## ZnPtO₃ (Cmcm, #63)
PBE results
remark: doubtful
hole mass (harmonic mean over directions): 1.876 m_e

## ordered Ge₂.₅Si₀.₅N₄ (I-4, #82)
LDA results
remark: doubtful
hole mass (harmonic mean over directions): 1.416 m_e

## YAlN₂ (P4/mmm, #123)
SCAN results
hole mass (harmonic mean over directions): 0.283 m_e
shear modulus (Hill average): 141.3 GPa
Young's modulus (Hill average): 337.3 GPa
elastic constant C11: 380.9 GPa
elastic constant C12: 58.99 GPa

## Ba₂TiSnO₆ (Amm2, #38), +0.8% [100] uniaxial strain
optB88-vdW results
remark: doubtful
hole mass (harmonic mean over directions): 1.165 m_e